At the r2SCAN meta-GGA level, a $\mathrm{V_{Zn}}$[0] center in AgPbZn$_2$As$_3$O$_{12}$ (C2/c, #15) (remark: unsure) shows a change in net spin moment caused by a single vacancy of 0.00 Bohr magnetons.
According to r2SCAN meta-GGA, a neutral N vacancy in Be3Ta2N4 (P63/mmc) has a change in net spin moment caused by a single vacancy of 1 Bohr magnetons.